ordered Cu2HgSiTe1.5S2.5 (space group Pm) by HSE06 hybrid DFT => density 5.762 g/cm³, mean distance to the nearest neighbour 2.324 Å, lattice constant a 6.680 Å, lattice constant b 8.017 Å, lattice constant c 6.752 Å, β of the conventional cell 90.25 °
TiNb2Ge2 (space group P4/mbm) by r2SCAN meta-GGA => density 7.673 g/cm³, mean distance to the nearest neighbour 2.591 Å, lattice constant a 6.781 Å, lattice constant c 3.567 Å, mean distance from Nb to its 6 nearest neighbours 2.686 Å
Zn2AlGa3Se8 (space group R-3m) by DFT (PBEsol) => density 5.521 g/cm³, mean distance to the nearest neighbour 2.486 Å, lattice constant a 7.518 Å, lattice constant c 18.41 Å, mean distance from Ga to its 6 nearest neighbours 2.578 Å, mean distance from Al to its 6 nearest neighbours 2.553 Å
Ni2Co3RuTa2 (space group Cmmm) by r2SCAN meta-GGA => density 12.61 g/cm³, mean distance to the nearest neighbour 2.574 Å, lattice constant a 7.351 Å, lattice constant b 7.409 Å, lattice constant c 3.660 Å, mean distance from Co to its 12 nearest neighbours 2.597 Å